Simulation summary

compound  symmetry  case  functional  result
BeZnSeTe  P3m1  -3% isotropic strain within the (0001) plane  GGA-PBEsol  hole mass (harmonic mean over directions) 0.281 m_e; energy relative to the unstrained cell 17.28 meV/atom; mean in-plane stress, positive in tension -4.133 GPa
CdTaO3  Pm-3m  lattice parameters set to HgTaO3 values  SevenNet-0 (machine-learned potential)  lowest optical phonon at the zone centre (negative if imaginary) -109.4 cm⁻¹